{"compound": "GaMg2SbN4", "space_group": "Pmn2_1", "system": "temperature: 300, mass of: Ga, mass: 114.8", "method": "Boltzmann equation in the hybrid HSE06, with Ga's mass set to 114.8", "mean lattice thermal conductivity at 300 K by the Boltzmann equation in HSE06, with one element's mass changed [W/(m K)]": 63.54, "lattice thermal conductivity in its best direction at 300 K by the Boltzmann equation in HSE06, with one element's mass changed [W/(m K)]": 80.80, "lattice thermal conductivity in its worst direction at 300 K by the Boltzmann equation in HSE06, with one element's mass changed [W/(m K)]": 48.20, "ratio of the best direction's lattice thermal conductivity to the worst's at 300 K by the Boltzmann equation in HSE06, with one element's mass changed": 1.68, "mean lattice thermal conductivity with one isotope of each element at 300 K by the Boltzmann equation in HSE06, with one element's mass changed [W/(m K)]": 67.69, "mean width of the phonons, as a share of their frequency, at 300 K by the Boltzmann equation in HSE06, with one element's mass changed [%]": 0.42}
{"compound": "wurtzite magnesium telluride", "system": "temperature: 300, mass of: Mg, mass: 39.3", "method": "Boltzmann equation in the hybrid HSE06, with Mg's mass set to 39.3", "mean lattice thermal conductivity at 300 K by the Boltzmann equation in HSE06, with one element's mass changed [W/(m K)]": 12.51, "lattice thermal conductivity in its best direction at 300 K by the Boltzmann equation in HSE06, with one element's mass changed [W/(m K)]": 13.30, "lattice thermal conductivity in its worst direction at 300 K by the Boltzmann equation in HSE06, with one element's mass changed [W/(m K)]": 12.11, "ratio of the best direction's lattice thermal conductivity to the worst's at 300 K by the Boltzmann equation in HSE06, with one element's mass changed": 1.10, "mean lattice thermal conductivity with one isotope of each element at 300 K by the Boltzmann equation in HSE06, with one element's mass changed [W/(m K)]": 13.12, "mean width of the phonons, as a share of their frequency, at 300 K by the Boltzmann equation in HSE06, with one element's mass changed [%]": 0.81}
{"compound": "HfY2O5", "space_group": "Cmcm", "system": "temperature: 300, mass of: Hf, mass: 88.9", "method": "Boltzmann equation in the hybrid HSE06, with Hf's mass set to 88.9", "mean lattice thermal conductivity at 300 K by the Boltzmann equation in HSE06, with one element's mass changed [W/(m K)]": 12.56, "lattice thermal conductivity in its best direction at 300 K by the Boltzmann equation in HSE06, with one element's mass changed [W/(m K)]": 15.13, "lattice thermal conductivity in its worst direction at 300 K by the Boltzmann equation in HSE06, with one element's mass changed [W/(m K)]": 9.67, "ratio of the best direction's lattice thermal conductivity to the worst's at 300 K by the Boltzmann equation in HSE06, with one element's mass changed": 1.56, "mean lattice thermal conductivity with one isotope of each element at 300 K by the Boltzmann equation in HSE06, with one element's mass changed [W/(m K)]": 12.57, "mean width of the phonons, as a share of their frequency, at 300 K by the Boltzmann equation in HSE06, with one element's mass changed [%]": 1.65}
{"compound": "scheelite-type strontium molybdate", "system": "temperature: 300, mass of: Sr, mass: 40.1", "method": "Boltzmann equation in the hybrid HSE06, with Sr's mass set to 40.1", "mean lattice thermal conductivity at 300 K by the Boltzmann equation in HSE06, with one element's mass changed [W/(m K)]": 3.06, "lattice thermal conductivity in its best direction at 300 K by the Boltzmann equation in HSE06, with one element's mass changed [W/(m K)]": 3.20, "lattice thermal conductivity in its worst direction at 300 K by the Boltzmann equation in HSE06, with one element's mass changed [W/(m K)]": 2.77, "ratio of the best direction's lattice thermal conductivity to the worst's at 300 K by the Boltzmann equation in HSE06, with one element's mass changed": 1.15, "mean lattice thermal conductivity with one isotope of each element at 300 K by the Boltzmann equation in HSE06, with one element's mass changed [W/(m K)]": 3.11, "mean width of the phonons, as a share of their frequency, at 300 K by the Boltzmann equation in HSE06, with one element's mass changed [%]": 2.46}
{"compound": "double perovskite La2LiSbO6", "system": "temperature: 300, mass of: Sb, mass: 45.0", "method": "Boltzmann equation in the hybrid HSE06, with Sb's mass set to 45", "mean lattice thermal conductivity at 300 K by the Boltzmann equation in HSE06, with one element's mass changed [W/(m K)]": 2.22, "lattice thermal conductivity in its best direction at 300 K by the Boltzmann equation in HSE06, with one element's mass changed [W/(m K)]": 2.58, "lattice thermal conductivity in its worst direction at 300 K by the Boltzmann equation in HSE06, with one element's mass changed [W/(m K)]": 1.78, "ratio of the best direction's lattice thermal conductivity to the worst's at 300 K by the Boltzmann equation in HSE06, with one element's mass changed": 1.45, "mean lattice thermal conductivity with one isotope of each element at 300 K by the Boltzmann equation in HSE06, with one element's mass changed [W/(m K)]": 2.22, "mean width of the phonons, as a share of their frequency, at 300 K by the Boltzmann equation in HSE06, with one element's mass changed [%]": 4.56}
{"compound": "HgCaO2", "space_group": "R-3m", "system": "temperature: 300, mass of: Ca, mass: 175.0", "method": "Boltzmann equation in the hybrid HSE06, with Ca's mass set to 175", "mean lattice thermal conductivity at 300 K by the Boltzmann equation in HSE06, with one element's mass changed [W/(m K)]": 14.72, "lattice thermal conductivity in its best direction at 300 K by the Boltzmann equation in HSE06, with one element's mass changed [W/(m K)]": 22.62, "lattice thermal conductivity in its worst direction at 300 K by the Boltzmann equation in HSE06, with one element's mass changed [W/(m K)]": 10.77, "ratio of the best direction's lattice thermal conductivity to the worst's at 300 K by the Boltzmann equation in HSE06, with one element's mass changed": 2.10, "mean lattice thermal conductivity with one isotope of each element at 300 K by the Boltzmann equation in HSE06, with one element's mass changed [W/(m K)]": 15.23, "mean width of the phonons, as a share of their frequency, at 300 K by the Boltzmann equation in HSE06, with one element's mass changed [%]": 1.89}
{"compound": "BeMgSe2", "space_group": "I-42d", "system": "temperature: 300, mass of: Be, mass: 70.0", "method": "Boltzmann equation in the hybrid HSE06, with Be's mass set to 70", "mean lattice thermal conductivity at 300 K by the Boltzmann equation in HSE06, with one element's mass changed [W/(m K)]": 14.38, "lattice thermal conductivity in its best direction at 300 K by the Boltzmann equation in HSE06, with one element's mass changed [W/(m K)]": 14.59, "lattice thermal conductivity in its worst direction at 300 K by the Boltzmann equation in HSE06, with one element's mass changed [W/(m K)]": 13.94, "ratio of the best direction's lattice thermal conductivity to the worst's at 300 K by the Boltzmann equation in HSE06, with one element's mass changed": 1.05, "mean lattice thermal conductivity with one isotope of each element at 300 K by the Boltzmann equation in HSE06, with one element's mass changed [W/(m K)]": 14.90, "mean width of the phonons, as a share of their frequency, at 300 K by the Boltzmann equation in HSE06, with one element's mass changed [%]": 0.63}
{"compound": "8H-zinc sulfide", "system": "temperature: 300, grain: 20, mass of: S, mass: 79.0", "method": "Boltzmann equation in the hybrid HSE06, with S's mass set to 79", "mean lattice thermal conductivity at 300 K by the Boltzmann equation in HSE06, with one element's mass changed [W/(m K)]": 19.24, "lattice thermal conductivity in its best direction at 300 K by the Boltzmann equation in HSE06, with one element's mass changed [W/(m K)]": 20.93, "lattice thermal conductivity in its worst direction at 300 K by the Boltzmann equation in HSE06, with one element's mass changed [W/(m K)]": 15.88, "ratio of the best direction's lattice thermal conductivity to the worst's at 300 K by the Boltzmann equation in HSE06, with one element's mass changed": 1.32, "mean lattice thermal conductivity with one isotope of each element at 300 K by the Boltzmann equation in HSE06, with one element's mass changed [W/(m K)]": 20.34, "mean width of the phonons, as a share of their frequency, at 300 K by the Boltzmann equation in HSE06, with one element's mass changed [%]": 0.68}
{"compound": "NiZnGe2O6", "space_group": "C2/c", "system": "temperature: 300, mass of: Zn, mass: 24.3", "method": "Boltzmann equation in the hybrid HSE06, with Zn's mass set to 24.3", "remark": "without scattering by spins", "mean lattice thermal conductivity at 300 K by the Boltzmann equation in HSE06, with one element's mass changed [W/(m K)]": 7.74, "lattice thermal conductivity in its best direction at 300 K by the Boltzmann equation in HSE06, with one element's mass changed [W/(m K)]": 11.98, "lattice thermal conductivity in its worst direction at 300 K by the Boltzmann equation in HSE06, with one element's mass changed [W/(m K)]": 5.35, "ratio of the best direction's lattice thermal conductivity to the worst's at 300 K by the Boltzmann equation in HSE06, with one element's mass changed": 2.24, "mean lattice thermal conductivity with one isotope of each element at 300 K by the Boltzmann equation in HSE06, with one element's mass changed [W/(m K)]": 7.83, "lattice thermal conductivity along a at 300 K by the Boltzmann equation in HSE06, with one element's mass changed [W/(m K)]": 6.43}
{"compound": "BaHo2O4", "space_group": "Pnma", "system": "temperature: 300, mass of: O, mass: 38.4", "method": "Boltzmann equation in the hybrid HSE06, with O's mass set to 38.4", "mean lattice thermal conductivity at 300 K by the Boltzmann equation in HSE06, with one element's mass changed [W/(m K)]": 3.81, "lattice thermal conductivity in its best direction at 300 K by the Boltzmann equation in HSE06, with one element's mass changed [W/(m K)]": 6.02, "lattice thermal conductivity in its worst direction at 300 K by the Boltzmann equation in HSE06, with one element's mass changed [W/(m K)]": 2.61, "ratio of the best direction's lattice thermal conductivity to the worst's at 300 K by the Boltzmann equation in HSE06, with one element's mass changed": 2.30, "mean lattice thermal conductivity with one isotope of each element at 300 K by the Boltzmann equation in HSE06, with one element's mass changed [W/(m K)]": 3.82, "mean width of the phonons, as a share of their frequency, at 300 K by the Boltzmann equation in HSE06, with one element's mass changed [%]": 2.23}
{"compound": "chalcopyrite silver aluminum selenide", "space_group": "I-42d", "system": "temperature: 300, mass of: Ag, mass: 6.9", "method": "Boltzmann equation in the hybrid HSE06, with Ag's mass set to 6.9", "mean lattice thermal conductivity at 300 K by the Boltzmann equation in HSE06, with one element's mass changed [W/(m K)]": 4.15, "lattice thermal conductivity in its best direction at 300 K by the Boltzmann equation in HSE06, with one element's mass changed [W/(m K)]": 4.23, "lattice thermal conductivity in its worst direction at 300 K by the Boltzmann equation in HSE06, with one element's mass changed [W/(m K)]": 4.01, "ratio of the best direction's lattice thermal conductivity to the worst's at 300 K by the Boltzmann equation in HSE06, with one element's mass changed": 1.05, "mean lattice thermal conductivity with one isotope of each element at 300 K by the Boltzmann equation in HSE06, with one element's mass changed [W/(m K)]": 4.24, "mean width of the phonons, as a share of their frequency, at 300 K by the Boltzmann equation in HSE06, with one element's mass changed [%]": 4.66}
{"compound": "ZnMg2As2", "space_group": "P3m1", "system": "temperature: 300, mass of: Zn, mass: 24.3", "method": "Boltzmann equation in the hybrid HSE06, with Zn's mass set to 24.3", "mean lattice thermal conductivity at 300 K by the Boltzmann equation in HSE06, with one element's mass changed [W/(m K)]": 1.90, "lattice thermal conductivity in its best direction at 300 K by the Boltzmann equation in HSE06, with one element's mass changed [W/(m K)]": 2.11, "lattice thermal conductivity in its worst direction at 300 K by the Boltzmann equation in HSE06, with one element's mass changed [W/(m K)]": 1.49, "ratio of the best direction's lattice thermal conductivity to the worst's at 300 K by the Boltzmann equation in HSE06, with one element's mass changed": 1.42, "mean lattice thermal conductivity with one isotope of each element at 300 K by the Boltzmann equation in HSE06, with one element's mass changed [W/(m K)]": 1.92, "mean width of the phonons, as a share of their frequency, at 300 K by the Boltzmann equation in HSE06, with one element's mass changed [%]": 4.62}
{"compound": "CaSnO3", "space_group": "R-3", "system": "temperature: 300, mass of: Ca, mass: 87.6", "method": "Boltzmann equation in the hybrid HSE06, with Ca's mass set to 87.6", "mean lattice thermal conductivity at 300 K by the Boltzmann equation in HSE06, with one element's mass changed [W/(m K)]": 10.72, "lattice thermal conductivity in its best direction at 300 K by the Boltzmann equation in HSE06, with one element's mass changed [W/(m K)]": 11.63, "lattice thermal conductivity in its worst direction at 300 K by the Boltzmann equation in HSE06, with one element's mass changed [W/(m K)]": 8.92, "ratio of the best direction's lattice thermal conductivity to the worst's at 300 K by the Boltzmann equation in HSE06, with one element's mass changed": 1.30, "mean lattice thermal conductivity with one isotope of each element at 300 K by the Boltzmann equation in HSE06, with one element's mass changed [W/(m K)]": 10.90, "mean width of the phonons, as a share of their frequency, at 300 K by the Boltzmann equation in HSE06, with one element's mass changed [%]": 1.53}
{"compound": "Y2ZrO5", "space_group": "Pnma", "system": "temperature: 300, mass of: Zr, mass: 178.5", "method": "Boltzmann equation in the hybrid HSE06, with Zr's mass set to 178.5", "mean lattice thermal conductivity at 300 K by the Boltzmann equation in HSE06, with one element's mass changed [W/(m K)]": 6.70, "lattice thermal conductivity in its best direction at 300 K by the Boltzmann equation in HSE06, with one element's mass changed [W/(m K)]": 7.59, "lattice thermal conductivity in its worst direction at 300 K by the Boltzmann equation in HSE06, with one element's mass changed [W/(m K)]": 5.76, "ratio of the best direction's lattice thermal conductivity to the worst's at 300 K by the Boltzmann equation in HSE06, with one element's mass changed": 1.32, "mean lattice thermal conductivity with one isotope of each element at 300 K by the Boltzmann equation in HSE06, with one element's mass changed [W/(m K)]": 6.77, "mean width of the phonons, as a share of their frequency, at 300 K by the Boltzmann equation in HSE06, with one element's mass changed [%]": 2.05}
{"compound": "indium disilicate", "space_group": "C2/m", "system": "temperature: 300, grain: 20, mass of: In, mass: 45.0", "method": "Boltzmann equation in the hybrid HSE06, with In's mass set to 45", "mean lattice thermal conductivity at 300 K by the Boltzmann equation in HSE06, with one element's mass changed [W/(m K)]": 10.82, "lattice thermal conductivity in its best direction at 300 K by the Boltzmann equation in HSE06, with one element's mass changed [W/(m K)]": 12.55, "lattice thermal conductivity in its worst direction at 300 K by the Boltzmann equation in HSE06, with one element's mass changed [W/(m K)]": 9.68, "ratio of the best direction's lattice thermal conductivity to the worst's at 300 K by the Boltzmann equation in HSE06, with one element's mass changed": 1.30, "mean lattice thermal conductivity with one isotope of each element at 300 K by the Boltzmann equation in HSE06, with one element's mass changed [W/(m K)]": 10.84, "mean width of the phonons, as a share of their frequency, at 300 K by the Boltzmann equation in HSE06, with one element's mass changed [%]": 1.77}
{"compound": "VMg4O5", "space_group": "C2/m", "system": "temperature: 300, mass of: V, mass: 24.3", "method": "Boltzmann equation in the hybrid HSE06, with V's mass set to 24.3", "remark": "without scattering by spins", "mean lattice thermal conductivity at 300 K by the Boltzmann equation in HSE06, with one element's mass changed [W/(m K)]": 32.47, "lattice thermal conductivity in its best direction at 300 K by the Boltzmann equation in HSE06, with one element's mass changed [W/(m K)]": 37.33, "lattice thermal conductivity in its worst direction at 300 K by the Boltzmann equation in HSE06, with one element's mass changed [W/(m K)]": 26.90, "ratio of the best direction's lattice thermal conductivity to the worst's at 300 K by the Boltzmann equation in HSE06, with one element's mass changed": 1.39, "mean lattice thermal conductivity with one isotope of each element at 300 K by the Boltzmann equation in HSE06, with one element's mass changed [W/(m K)]": 35.05, "lattice thermal conductivity along a at 300 K by the Boltzmann equation in HSE06, with one element's mass changed [W/(m K)]": 32.41}
{"compound": "NaGe2N3", "space_group": "Cmc2_1", "system": "temperature: 300, mass of: Na, mass: 6.9", "method": "Boltzmann equation in the hybrid HSE06, with Na's mass set to 6.9", "mean lattice thermal conductivity at 300 K by the Boltzmann equation in HSE06, with one element's mass changed [W/(m K)]": 41.21, "lattice thermal conductivity in its best direction at 300 K by the Boltzmann equation in HSE06, with one element's mass changed [W/(m K)]": 44.41, "lattice thermal conductivity in its worst direction at 300 K by the Boltzmann equation in HSE06, with one element's mass changed [W/(m K)]": 35.40, "ratio of the best direction's lattice thermal conductivity to the worst's at 300 K by the Boltzmann equation in HSE06, with one element's mass changed": 1.25, "mean lattice thermal conductivity with one isotope of each element at 300 K by the Boltzmann equation in HSE06, with one element's mass changed [W/(m K)]": 43.95, "mean width of the phonons, as a share of their frequency, at 300 K by the Boltzmann equation in HSE06, with one element's mass changed [%]": 0.57}
{"compound": "ordered Ga0.5Al0.5Sb", "space_group": "P-4m2", "system": "temperature: 300, grain: 20, mass of: Sb, mass: 74.9", "method": "Boltzmann equation in the hybrid HSE06, with Sb's mass set to 74.9", "mean lattice thermal conductivity at 300 K by the Boltzmann equation in HSE06, with one element's mass changed [W/(m K)]": 30.67, "lattice thermal conductivity in its best direction at 300 K by the Boltzmann equation in HSE06, with one element's mass changed [W/(m K)]": 31.88, "lattice thermal conductivity in its worst direction at 300 K by the Boltzmann equation in HSE06, with one element's mass changed [W/(m K)]": 28.25, "ratio of the best direction's lattice thermal conductivity to the worst's at 300 K by the Boltzmann equation in HSE06, with one element's mass changed": 1.13, "mean lattice thermal conductivity with one isotope of each element at 300 K by the Boltzmann equation in HSE06, with one element's mass changed [W/(m K)]": 31.31, "mean width of the phonons, as a share of their frequency, at 300 K by the Boltzmann equation in HSE06, with one element's mass changed [%]": 0.43}
{"compound": "CaPtO3", "space_group": "Cmcm", "system": "temperature: 300, mass of: Ca, mass: 87.6", "method": "Boltzmann equation in the hybrid HSE06, with Ca's mass set to 87.6", "mean lattice thermal conductivity at 300 K by the Boltzmann equation in HSE06, with one element's mass changed [W/(m K)]": 25.24, "lattice thermal conductivity in its best direction at 300 K by the Boltzmann equation in HSE06, with one element's mass changed [W/(m K)]": 44.27, "lattice thermal conductivity in its worst direction at 300 K by the Boltzmann equation in HSE06, with one element's mass changed [W/(m K)]": 10.63, "ratio of the best direction's lattice thermal conductivity to the worst's at 300 K by the Boltzmann equation in HSE06, with one element's mass changed": 4.17, "mean lattice thermal conductivity with one isotope of each element at 300 K by the Boltzmann equation in HSE06, with one element's mass changed [W/(m K)]": 26.23, "mean width of the phonons, as a share of their frequency, at 300 K by the Boltzmann equation in HSE06, with one element's mass changed [%]": 0.72}
{"compound": "ordered Mg0.5Cd0.5GeP2", "space_group": "I-4", "system": "temperature: 300, grain: 20, mass of: Cd, mass: 24.3", "method": "Boltzmann equation in the hybrid HSE06, with Cd's mass set to 24.3", "mean lattice thermal conductivity at 300 K by the Boltzmann equation in HSE06, with one element's mass changed [W/(m K)]": 24.26, "lattice thermal conductivity in its best direction at 300 K by the Boltzmann equation in HSE06, with one element's mass changed [W/(m K)]": 26.53, "lattice thermal conductivity in its worst direction at 300 K by the Boltzmann equation in HSE06, with one element's mass changed [W/(m K)]": 23.12, "ratio of the best direction's lattice thermal conductivity to the worst's at 300 K by the Boltzmann equation in HSE06, with one element's mass changed": 1.15, "mean lattice thermal conductivity with one isotope of each element at 300 K by the Boltzmann equation in HSE06, with one element's mass changed [W/(m K)]": 25.45, "mean width of the phonons, as a share of their frequency, at 300 K by the Boltzmann equation in HSE06, with one element's mass changed [%]": 0.80}
{"compound": "InAuO2", "space_group": "P6_3/mmc", "system": "temperature: 300, mass of: O, mass: 26.0", "method": "Boltzmann equation in the hybrid HSE06, with O's mass set to 26", "mean lattice thermal conductivity at 300 K by the Boltzmann equation in HSE06, with one element's mass changed [W/(m K)]": 22.28, "lattice thermal conductivity in its best direction at 300 K by the Boltzmann equation in HSE06, with one element's mass changed [W/(m K)]": 33.37, "lattice thermal conductivity in its worst direction at 300 K by the Boltzmann equation in HSE06, with one element's mass changed [W/(m K)]": 16.74, "ratio of the best direction's lattice thermal conductivity to the worst's at 300 K by the Boltzmann equation in HSE06, with one element's mass changed": 1.99, "mean lattice thermal conductivity with one isotope of each element at 300 K by the Boltzmann equation in HSE06, with one element's mass changed [W/(m K)]": 22.31, "mean width of the phonons, as a share of their frequency, at 300 K by the Boltzmann equation in HSE06, with one element's mass changed [%]": 1.12}
{"compound": "BiAlCdTe", "space_group": "R3m", "system": "temperature: 300, mass of: Bi, mass: 53.0", "method": "Boltzmann equation in the hybrid HSE06, with Bi's mass set to 53", "mean lattice thermal conductivity at 300 K by the Boltzmann equation in HSE06, with one element's mass changed [W/(m K)]": 7.37, "lattice thermal conductivity in its best direction at 300 K by the Boltzmann equation in HSE06, with one element's mass changed [W/(m K)]": 7.76, "lattice thermal conductivity in its worst direction at 300 K by the Boltzmann equation in HSE06, with one element's mass changed [W/(m K)]": 6.58, "ratio of the best direction's lattice thermal conductivity to the worst's at 300 K by the Boltzmann equation in HSE06, with one element's mass changed": 1.18, "mean lattice thermal conductivity with one isotope of each element at 300 K by the Boltzmann equation in HSE06, with one element's mass changed [W/(m K)]": 7.51, "mean width of the phonons, as a share of their frequency, at 300 K by the Boltzmann equation in HSE06, with one element's mass changed [%]": 0.98}
{"compound": "W2AgTmO8", "space_group": "C2/m", "system": "temperature: 300, mass of: Ag, mass: 7.0", "method": "Boltzmann equation in the hybrid HSE06, with Ag's mass set to 7", "mean lattice thermal conductivity at 300 K by the Boltzmann equation in HSE06, with one element's mass changed [W/(m K)]": 1.81, "lattice thermal conductivity in its best direction at 300 K by the Boltzmann equation in HSE06, with one element's mass changed [W/(m K)]": 2.12, "lattice thermal conductivity in its worst direction at 300 K by the Boltzmann equation in HSE06, with one element's mass changed [W/(m K)]": 1.55, "ratio of the best direction's lattice thermal conductivity to the worst's at 300 K by the Boltzmann equation in HSE06, with one element's mass changed": 1.36, "mean lattice thermal conductivity with one isotope of each element at 300 K by the Boltzmann equation in HSE06, with one element's mass changed [W/(m K)]": 1.82, "mean width of the phonons, as a share of their frequency, at 300 K by the Boltzmann equation in HSE06, with one element's mass changed [%]": 4.68}
{"compound": "MoYN3", "space_group": "C2/c", "system": "temperature: 300, mass of: N, mass: 28.0", "method": "Boltzmann equation in the hybrid HSE06, with N's mass set to 28", "mean lattice thermal conductivity at 300 K by the Boltzmann equation in HSE06, with one element's mass changed [W/(m K)]": 6.02, "lattice thermal conductivity in its best direction at 300 K by the Boltzmann equation in HSE06, with one element's mass changed [W/(m K)]": 8.53, "lattice thermal conductivity in its worst direction at 300 K by the Boltzmann equation in HSE06, with one element's mass changed [W/(m K)]": 4.42, "ratio of the best direction's lattice thermal conductivity to the worst's at 300 K by the Boltzmann equation in HSE06, with one element's mass changed": 1.93, "mean lattice thermal conductivity with one isotope of each element at 300 K by the Boltzmann equation in HSE06, with one element's mass changed [W/(m K)]": 6.05, "mean width of the phonons, as a share of their frequency, at 300 K by the Boltzmann equation in HSE06, with one element's mass changed [%]": 1.46}
{"compound": "In3Ru", "space_group": "P4_2/mnm", "system": "temperature: 300, mass of: Ru, mass: 238.0", "method": "Boltzmann equation in the hybrid HSE06, with Ru's mass set to 238", "mean lattice thermal conductivity at 300 K by the Boltzmann equation in HSE06, with one element's mass changed [W/(m K)]": 3.69, "lattice thermal conductivity in its best direction at 300 K by the Boltzmann equation in HSE06, with one element's mass changed [W/(m K)]": 3.95, "lattice thermal conductivity in its worst direction at 300 K by the Boltzmann equation in HSE06, with one element's mass changed [W/(m K)]": 3.16, "ratio of the best direction's lattice thermal conductivity to the worst's at 300 K by the Boltzmann equation in HSE06, with one element's mass changed": 1.25, "mean lattice thermal conductivity with one isotope of each element at 300 K by the Boltzmann equation in HSE06, with one element's mass changed [W/(m K)]": 3.72, "mean width of the phonons, as a share of their frequency, at 300 K by the Boltzmann equation in HSE06, with one element's mass changed [%]": 1.18}
{"compound": "CuMgInTe3", "space_group": "Cm", "system": "temperature: 300, mass of: Te, mass: 300.0", "method": "Boltzmann equation in the hybrid HSE06, with Te's mass set to 300", "mean lattice thermal conductivity at 300 K by the Boltzmann equation in HSE06, with one element's mass changed [W/(m K)]": 6.64, "lattice thermal conductivity in its best direction at 300 K by the Boltzmann equation in HSE06, with one element's mass changed [W/(m K)]": 7.65, "lattice thermal conductivity in its worst direction at 300 K by the Boltzmann equation in HSE06, with one element's mass changed [W/(m K)]": 5.90, "ratio of the best direction's lattice thermal conductivity to the worst's at 300 K by the Boltzmann equation in HSE06, with one element's mass changed": 1.30, "mean lattice thermal conductivity with one isotope of each element at 300 K by the Boltzmann equation in HSE06, with one element's mass changed [W/(m K)]": 6.80, "mean width of the phonons, as a share of their frequency, at 300 K by the Boltzmann equation in HSE06, with one element's mass changed [%]": 2.91}
{"compound": "InMg2SbO6", "space_group": "R3", "system": "temperature: 300, mass of: Mg, mass: 118.0", "method": "Boltzmann equation in the hybrid HSE06, with Mg's mass set to 118", "mean lattice thermal conductivity at 300 K by the Boltzmann equation in HSE06, with one element's mass changed [W/(m K)]": 9.94, "lattice thermal conductivity in its best direction at 300 K by the Boltzmann equation in HSE06, with one element's mass changed [W/(m K)]": 10.17, "lattice thermal conductivity in its worst direction at 300 K by the Boltzmann equation in HSE06, with one element's mass changed [W/(m K)]": 9.82, "ratio of the best direction's lattice thermal conductivity to the worst's at 300 K by the Boltzmann equation in HSE06, with one element's mass changed": 1.04, "mean lattice thermal conductivity with one isotope of each element at 300 K by the Boltzmann equation in HSE06, with one element's mass changed [W/(m K)]": 10.15, "mean width of the phonons, as a share of their frequency, at 300 K by the Boltzmann equation in HSE06, with one element's mass changed [%]": 1.66}
{"compound": "Dy2Sn2O7", "space_group": "Fd-3m", "system": "temperature: 300, grain: 20, mass of: Dy, mass: 120.0", "method": "Boltzmann equation in the hybrid HSE06, with Dy's mass set to 120", "mean lattice thermal conductivity at 300 K by the Boltzmann equation in HSE06, with one element's mass changed [W/(m K)]": 3.10, "lattice thermal conductivity in its best direction at 300 K by the Boltzmann equation in HSE06, with one element's mass changed [W/(m K)]": 3.10, "lattice thermal conductivity in its worst direction at 300 K by the Boltzmann equation in HSE06, with one element's mass changed [W/(m K)]": 3.10, "ratio of the best direction's lattice thermal conductivity to the worst's at 300 K by the Boltzmann equation in HSE06, with one element's mass changed": 1.00, "mean lattice thermal conductivity with one isotope of each element at 300 K by the Boltzmann equation in HSE06, with one element's mass changed [W/(m K)]": 3.10, "mean width of the phonons, as a share of their frequency, at 300 K by the Boltzmann equation in HSE06, with one element's mass changed [%]": 4.70}
{"compound": "CdAsP", "space_group": "I2_12_12_1", "system": "temperature: 300, mass of: Cd, mass: 48.0", "method": "Boltzmann equation in the hybrid HSE06, with Cd's mass set to 48", "mean lattice thermal conductivity at 300 K by the Boltzmann equation in HSE06, with one element's mass changed [W/(m K)]": 6.52, "lattice thermal conductivity in its best direction at 300 K by the Boltzmann equation in HSE06, with one element's mass changed [W/(m K)]": 9.41, "lattice thermal conductivity in its worst direction at 300 K by the Boltzmann equation in HSE06, with one element's mass changed [W/(m K)]": 4.70, "ratio of the best direction's lattice thermal conductivity to the worst's at 300 K by the Boltzmann equation in HSE06, with one element's mass changed": 2.00, "mean lattice thermal conductivity with one isotope of each element at 300 K by the Boltzmann equation in HSE06, with one element's mass changed [W/(m K)]": 6.56, "mean width of the phonons, as a share of their frequency, at 300 K by the Boltzmann equation in HSE06, with one element's mass changed [%]": 1.56}
{"compound": "Mg2ZnS3", "space_group": "Cmc21", "system": "temperature: 300, grain: 20, mass of: Zn, mass: 24.3", "method": "Boltzmann equation in the hybrid HSE06, with Zn's mass set to 24.3", "mean lattice thermal conductivity at 300 K by the Boltzmann equation in HSE06, with one element's mass changed [W/(m K)]": 28.16, "lattice thermal conductivity in its best direction at 300 K by the Boltzmann equation in HSE06, with one element's mass changed [W/(m K)]": 28.84, "lattice thermal conductivity in its worst direction at 300 K by the Boltzmann equation in HSE06, with one element's mass changed [W/(m K)]": 26.83, "ratio of the best direction's lattice thermal conductivity to the worst's at 300 K by the Boltzmann equation in HSE06, with one element's mass changed": 1.07, "mean lattice thermal conductivity with one isotope of each element at 300 K by the Boltzmann equation in HSE06, with one element's mass changed [W/(m K)]": 29.47, "mean width of the phonons, as a share of their frequency, at 300 K by the Boltzmann equation in HSE06, with one element's mass changed [%]": 0.69}
{"compound": "La2InN", "space_group": "Cmcm", "system": "temperature: 300, mass of: N, mass: 127.6", "method": "Boltzmann equation in the hybrid HSE06, with N's mass set to 127.6", "remark": "without scattering by electrons; metallic, and in good metals electrons carry most of the heat; the lattice part leaves out scattering by electrons, so may be too high", "mean lattice thermal conductivity at 300 K by the Boltzmann equation in HSE06, with one element's mass changed [W/(m K)]": 2.19, "lattice thermal conductivity in its best direction at 300 K by the Boltzmann equation in HSE06, with one element's mass changed [W/(m K)]": 2.80, "lattice thermal conductivity in its worst direction at 300 K by the Boltzmann equation in HSE06, with one element's mass changed [W/(m K)]": 1.35, "ratio of the best direction's lattice thermal conductivity to the worst's at 300 K by the Boltzmann equation in HSE06, with one element's mass changed": 2.08, "mean lattice thermal conductivity with one isotope of each element at 300 K by the Boltzmann equation in HSE06, with one element's mass changed [W/(m K)]": 2.19, "lattice thermal conductivity along a at 300 K by the Boltzmann equation in HSE06, with one element's mass changed [W/(m K)]": 2.42}
{"compound": "Suzuki-type MgNa6Cl8", "system": "temperature: 300, mass of: Mg, mass: 112.4", "method": "Boltzmann equation in the hybrid HSE06, with Mg's mass set to 112.4", "mean lattice thermal conductivity at 300 K by the Boltzmann equation in HSE06, with one element's mass changed [W/(m K)]": 1.15, "lattice thermal conductivity in its best direction at 300 K by the Boltzmann equation in HSE06, with one element's mass changed [W/(m K)]": 1.15, "lattice thermal conductivity in its worst direction at 300 K by the Boltzmann equation in HSE06, with one element's mass changed [W/(m K)]": 1.15, "ratio of the best direction's lattice thermal conductivity to the worst's at 300 K by the Boltzmann equation in HSE06, with one element's mass changed": 1.00, "mean lattice thermal conductivity with one isotope of each element at 300 K by the Boltzmann equation in HSE06, with one element's mass changed [W/(m K)]": 1.15, "mean width of the phonons, as a share of their frequency, at 300 K by the Boltzmann equation in HSE06, with one element's mass changed [%]": 5.67}